DFT results

When one HF molecule in Si36F8O68 model of FSG (SiOF) containing 7 atom % F (most favorable site in one cell, center to nearest glass atom 2.61 Å before insertion, shortest contact after insertion 1.71 Å for H–O) is calculated with rev-vdW-DF2 on r²SCAN+rVV10 geometries (remark: not checked against measurements; the glass is a bond-switching model), the binding energy of the dissolved species in the host (free gas as zero, negative if bound) is -0.37 eV.
When a surface Ru atom (bonded to O and 9 Ru, and to F of the adsorbate; 1.2 Å below the adsorbate-free surface's top heavy atom; one of 3 alike) beside reacted SF4 (split into F3S (on Ru) and F (on Ru)) on Ru(0001) surface with a 1/4 ML p(2×2) oxygen adlayer in hcp hollow sites (coverage = 0.99/nm2) is calculated with PBEsol ΔSCF on r²SCAN+rVV10 geometries (remark: its lab check passed, but had no case like this; other products may be lower), the Ru 3d5/2 core-electron binding energy (CEBE) from EF on a scale anchored to one measured line is 280.21 eV and the Ru 3d5/2 CLS relative to the substrate component is 0.21 eV.
When a C_i center in α-Al2O3 in #167 (M_tot = 0 μ_B at q = +2, M_tot = 1 μ_B at q = +1, metastable state at q = +2) is calculated with r2SCAN (remark: the same atoms are lower as another defect; one charge is never the lowest (negative U)), the mass-weighted lattice relaxation ΔQ between the +2 and +1 charge states is 3.24 amu^½ Å and the largest shift in atomic position between the relaxed +2 and +1 charge states is 0.52 Å.
When an O atom (bonded to 1 In, 1 Ga and 1 Zn; 3.82 Å from the defect) at an O vacancy (charge 0; the missing O was bonded to 1 In, 1 Ga and 2 Zn; nearest metals Ga at 1.5 Å, In at 1.9 Å, Zn at 2.2 Å, Zn at 2.5 Å and In at 3.5 Å) in a-InGaZnO4 obtained at a quenching rate of 270 K ps⁻¹ is calculated with r2SCAN (remark: not checked against measurements; a learned potential made the glass; with the core hole its sign may differ), the initial-state ΔBE(O 1s) vs. the O mean in the defect-free film is -0.51 eV and the initial-state oxygen 1s core-electron binding energy minus that of the same atom without the defect is -0.08 eV.
When CH3CCH3 surface species on a NiSi2(111) slab with silicon termination is calculated with rev-vdW-DF2, the net QTAIM charge on the adsorbate is -0.78 e, the ΔWF on adsorption, 1.15 nm² per adsorbate is -0.29 eV and the highest harmonic vibrational frequency of the adsorbate is 2988 cm⁻¹.
We ran RPBE + harmonic transition-state theory on rescaled rev-vdW-DF2 geometries and vibrations on inward diffusion of H at the Ru/Si-terminated CsCl-type RuSi(110) surface (1.4 × 10¹⁴ H atoms/cm², from the preferred adsorption site to the preferred site up to 2.15 Å below the surface, tunneling not included) (remark: not checked against measurements) and found that its log₁₀(k/s⁻¹) at 200 °C is 1.4, its log₁₀(k/s⁻¹) at 300 °C is 3.5 and its log₁₀(k/s⁻¹) at 400 °C is 4.9.
When one CO2 molecule in amorphous phosphosilicate with a 1:8 phosphorus-to-silicon atom ratio (represented by Si32P4O74) (at the bottleneck of one simulation cell, within a ring of 12 Si and 12 O, centered 2.03 Å from the nearest atom of the unperturbed glass, shortest contact C···O 2.42 Å) is calculated with r²SCAN+rVV10 (remark: the glass is a bond-switching model), the jump distance is 3.9 Å, the largest net host-atom displacement for the hop across the barrier is 0.4 Å, the single-hop migration barrier from the shallower site (coarser settings) is 0.10 eV and the single-hop migration barrier from the deeper site (coarser settings) is 1.02 eV.
When the Ge_Si–C_Si center in quartz (SiO2) in #154 (charge +1, spin 1/2, about C1 symmetry, nucleus: Si with 4 O at 1.60 to 1.66 Å, 1.66 Å from the atom with the most spin) is calculated with DD-PBE0 on HSE06 geometries, the ∫(ρ↑ − ρ↓) dV over the atom's Voronoi cell is -0.003 electrons.
When an isolated pair of neutral Lu and Tl atoms (lowest electronic state found, relative to the separate atoms) is calculated with scalar-relativistic CCSD(T) (remark: not checked against measurements; lacks spin-orbit coupling, which matters here), the interatomic potential at 2 Å is 5.065 eV, the interatomic potential at 2.2 Å is 1.480 eV, the interatomic potential at 2.4 Å is -0.281 eV and the interatomic potential at 2.6 Å is -1.076 eV.
When antipolar orthorhombic Pbca HfO2 with 1.56% uncompensated O vacancies on the O sites (epitaxially constrained to the polar phase's +2% biaxially strained (111) plane, in its own most stable orientation, Hf32O63 cell) is calculated with r²SCAN+rVV10, the effective coordination number of hafnium is 6.7, the mean bond length of hafnium atoms is 2.147 Å, the effective coordination number of oxygen is 3.4 and the mean bond length of oxygen atoms is 2.146 Å.
We ran r²SCAN+rVV10 on a C atom (in C4H12N, which has no bond to the surface; bonded to 3 H and C) of reacted BuNH2 (turned into C4H12N (with H from the slab, with no bond to the surface)) on O/TiN(111) (1 ML in bulk-continuation N sites, 1/3 of the O present as OH) (coverage = 1.08/nm2) (remark: an idealized termination; other products may be lower) and found that its C–H bond length is 1.09 Å, its carbon–carbon bond length is 1.52 Å and its perpendicular height above the outermost heavy atom of the adsorbate-free substrate is 2.9 Å.
We ran HSE06-D3(BJ)//r²SCAN+rVV10 on the etch step (*Si)2Si(OH)2 + HF(g) → (*Si)SiF(OH)2 + *SiH (HF breaking the Si-Si back bond; once the site has reacted with 1 H2O) on (111) surface of silicon with one H atop every top-layer Si atom (surface unit cell of 1.15 nm²) (remark: r2SCAN+rVV10 missed its lab check on barriers) and found that its intrinsic activation energy (relative to the adsorbed reactant) is 1.74 eV, its ETS − E_separated reactants is 1.23 eV and its barrier height for the reverse reaction is 2.22 eV.
We ran r²SCAN+rVV10 on tricarbonyl(1,3-cyclohexadiene)ruthenium adsorbed on amorphous Si3N4 film surface with NH2 and NH site densities of 4.3 and 4.3 nm⁻², respectively (1.16 nm² surface unit cell) (remark: one patch of a glass that a learned potential made; the slab has a lower form) and found that its change in the cell's dipole moment on adsorption (positive if its positive end points outward) is -0.38 e Å, its ΔE_ZPE of adsorption is 0.01 eV and its harmonic-limit adsorption entropy at 250 °C, 1 bar is -188 J/(mol K).
We ran RPBE//rev-vdW-DF2 on *CH3OH + *Br → *CH3O + *HBr on Mo(111) (remark: not checked against measurements) and found that its reaction energy for separately adsorbed reactants and products is 1.43 eV.
When the reaction Si-H + H2O → Si-OH + H2 of one molecule with one Si-H bond in a-SiC:H with 42 at.% H (modeled as Si40C44H60) (at one 1.49 Å bond picked for a low transition state, with the attacked Si bonded to H at 1.49, C at 1.85, C at 1.93 and C at 1.97 Å, and the leaving H to 1 Si, before the molecule comes) is calculated with r²SCAN+rVV10 (remark: the glass is a bond-switching model), the Bader charge on Si at the site of attack is 2.66 e and the q_Bader(leaving H) is -0.67 e.
We ran HSE06 on r²SCAN geometries on an O atom (bonded to 2 In and 2 Zn; 2.76 Å from the defect) at interstitial H (charge +1; as a hydroxyl; nearest metals Ga at 2.5 Å, Zn at 2.5 Å, Zn at 2.6 Å, Zn at 2.7 Å and In at 2.8 Å) in amorphous In-Ga-Zn oxide (In:Ga:Zn = 1:1:4) (remark: such values missed their lab check; a learned potential made the glass; the sign means little, as η is near 1) and found that its C_Q(¹⁷O) is -3.06 MHz.
When S on O's site in monoclinic HfO2 in P21/c (in its lowest form at each charge) is calculated with HSE06 (remark: not checked against measurements), the relaxation volume for q = -1, EF at the VBM is 7.0 Å3 and the relaxation volume (charge state -1, electron reservoir at the CBM) is 6.9 Å3.
When substitutional As at the Ti site 0.6 Å below the Si/Ti-terminated C54-TiSi2(131) surface (lattice constants ordered a < b < c, arsenic displaced from the site upon relaxation) is calculated with rev-vdW-DF2 (remark: this method missed its lab check on pure metals; metastable, as the impurity lies lower away from the site), the substitution energy of As for Ti (As referenced to gas-phase AsH3 minus 3/2 H2, Ti to solid Ti) is 1.29 eV and the segregation energy E_seg with respect to the same type of site at a depth of 4.6 Å (negative if this site is favoured) is -1.80 eV.
When the reaction Al-O + H2O → Al-OH + H-O of one molecule with one Al-O bond in amorphous Al2SiO5 network (before reaction, with the molecule by one 1.92 Å bond chosen for a low TS, which joins the attacked Al (5 O neighbours) and the leaving O (3 Al neighbours, at 124° and 127° to the bond)) is calculated with r²SCAN+rVV10 (remark: a learned potential made the glass), the leaving-group distance d(Al–O_lg) at the attacked Al is 1.95 Å, the separation between the Al under attack and the incoming molecule's O is 1.93 Å, the O(molecule)–H(transferred) distance is 0.97 Å and the r(leaving O···transferred H) is 2.40 Å.
We ran RPBE on a Si dangling bond (backed by three Si, a model of the Pb1 centre) near the interface of SiO2/Si(001) interface (model 2) (1.1 Å into the Si from interface 2, total charge 0, reaction: Si• + H2 → Si-H + H) (remark: one path at one site in one model; the released atom ends up bonded, not free; the same calculation in HSE06 missed its lab check) and found that its energy of the initial state with respect to the neutral dangling bond plus free H2 is 0.45 eV, its ETS relative to neutral DB + H2(g) is 1.34 eV, its EFS relative to neutral DB + H2(g) is 0.82 eV and its reaction energy referenced to isolated reactants, with the products fully separated is 1.46 eV.
We ran B2GP-PLYP-D3(BJ)//ωB97X-D3(BJ) on the gas-phase dissociative electron attachment e⁻ + GaMe2(iBu) → GaMe(iBu) + CH3⁻ (remark: not checked against measurements) and found that its 0 K thermochemical threshold energy is 3.22 eV.
We ran HSE06 on r²SCAN geometries on the metal with the most spin at an O vacancy holding one H (charge 0; with one electron trapped on metals) in amorphous In-Ga oxide (In:Ga = 1:5) (remark: not checked against measurements; a learned potential made the glass; this method's Ga and In couplings were 30 to 70% too small in two measured radicals; the isotropic part lacks core polarization; such forms are almost never the stable ones; some sites may ionize in a larger cell) and found that its isotropic ⁶⁹Ga hyperfine coupling (mean over 8 sites where that is Ga) is 2733 MHz, its isotropic ⁶⁹Ga hyperfine coupling (lowest of 8 sites where that is Ga) is 1079 MHz, its isotropic ⁶⁹Ga hyperfine coupling (highest of 8 sites where that is Ga) is 4004 MHz and its scatter (1σ) of the isotropic ⁶⁹Ga hyperfine coupling (over 8 sites where that is Ga) is 1149 MHz.
When H3PO4-mediated Si–O bond hydrolysis in Si(OH)2F–OSi(OH)3 (SiO2 cluster model) in water (with 3 extra explicit water molecules and 1 M etchant, via an associative route) is calculated with ωB97M-V/SMD//B3LYP-D4 (remark: this method missed its lab check), the electronic energy of the pre-reaction complex with respect to the separated reactants is -63.6 kJ mol⁻¹, the electronic energy of TS1 (Si–O bond formation) relative to the isolated reactants is -39.4 kJ mol⁻¹, the electronic energy of adduct IM1 with respect to the separated reactants is -51.3 kJ mol⁻¹, the electronic energy of the second transition state (2 hydrogen transfers) with respect to the isolated reactants is -10.2 kJ mol⁻¹, the INT2 (adduct) electronic energy relative to infinitely separated reactants is -35.0 kJ mol⁻¹ and the E_elec(TS3, Si–O cleavage) − ΣE_elec(isolated reactants) is -32.6 kJ mol⁻¹.
When a single Rh adatom at a square-microfacet (A-type) step on the Ir(111) surface is calculated with transition-state theory on r²SCAN+rVV10 (remark: this method missed its lab check on barriers), the single-path hop rate of a step-attached adatom along the step foot at 25 °C is 0.00015 s⁻¹, the single-path hop rate of a step-attached adatom along the step foot at 100 °C is 0.32 s⁻¹, the single-path hop rate of a step-attached adatom along the step foot at 250 °C is 2000 s⁻¹ and the single-path hop rate of a step-attached adatom along the step foot at 400 °C is 260000 s⁻¹.
When gaseous HfH(vinyl)3 (name: hydridotrivinylhafnium) is calculated with binary-encounter-Bethe (BEB) theory on Hartree-Fock orbitals with an ωB97M-V threshold (remark: not checked against measurements; Hartree-Fock's electronic state may differ from DFT's), the maximum total electron-impact ionization cross section is 19.3 Å² and the electron energy at the ionization cross section maximum is 70 eV.
When the aqueous cleavage of the Si-O bond of Si(OSiH3)2(CH3)-OSiH3 (a cluster model of a low-k organosilicate) by NH2O⁻ (3 further explicit waters, etchant at 1 mol/L, associative path) is calculated with B3LYP-D4/C-PCM (remark: this method missed its lab check), the rise in G at 25 °C evaluated between the same two points as the ωB97M-V barrier is 56.4 kJ mol⁻¹.
We ran PBE0-D3(BJ) on gaseous WO(OtBu)4 and found that its μ is 0.88 D, its HOMO energy, E_HOMO is -7.41 eV, its calculated HOMO-LUMO energy gap is 5.65 eV, its zero-point correction is 1331.4 kJ mol⁻¹, its S° at T = 298 K is 769 J/(mol K) and its harmonic wavenumber of the strongest infrared band is 989 cm⁻¹.
We ran transition-state theory on optB88-vdW//r²SCAN+rVV10 (no better than guessing on published processes) on the initial uptake of tetrakis(dimethylamido)zirconium after the inhibitor acetylacetone (enol) (100 Pa; a full layer wherever it stays) on bare Cu(111) surface relative to amorphous SiO2 with 4.1 OH nm⁻² (P_prec = 10 Pa) (remark: r2SCAN+rVV10 missed its lab check on sticking probabilities; first steps on ideal surfaces, not a film's selectivity; one patch of a glass that a learned potential made; the slab has a lower form; this approach missed its lab check on selectivity; uptake on Cu(111) may be too high; uptake on SiO2 may be too high) and found that its log10 of the ratio of the uptake rate on Cu(111) to that on SiO2 at 150 °C is 0.0, its log10 of the ratio of the uptake rate on Cu(111) to that on SiO2 at 250 °C is -0.1 and its log10 of the ratio of the uptake rate on Cu(111) to that on SiO2 at 350 °C is -0.9.
When a B_Ge center in cristobalite-like GeSe2 in #122 (chemical potentials referenced to the elemental phases) is calculated with rev-vdW-DF2 with HSE06 band edges (remark: not checked against measurements), the ΔHf (EF = E_VBM + Eg/2) is 0.58 eV and the ground-state defect charge for EF − EV = Eg/2 is -1 e.
We ran RPBE + Boltzmann transport with electron-phonon scattering on fcc Cu and found that its ρph(295 K) is 1.87 μΩ cm and its electron mean free path λ at 295 K, from the ρλ product and the phonon-limited resistivity is 37.0 nm.
When the gas-phase dissociation Sn(vinyl)4 → Sn(vinyl)3 + C2H3 is calculated with ωB97M-V//ωB97X-D3(BJ) (remark: not checked against measurements), the D_0 is 3.27 eV.
When the band of the bend of GeH bonded to three Si (mixed with the bend of GeH bonded to Ge and two Si; 2 modes per cell) at the reacting site before the step Si-H* + MoO2Cl2 → Si-MoO2Cl* + HCl on Si0.5Ge0.5(100)-(2×1), with one H on each dimer atom (1.2 nm² cell) is calculated with r²SCAN+rVV10 (remark: one random arrangement of the alloy), the ω_harm (intensity-weighted mean) is 570 cm⁻¹ and the harmonic freq. (deuterated, H → D) is 406 cm⁻¹.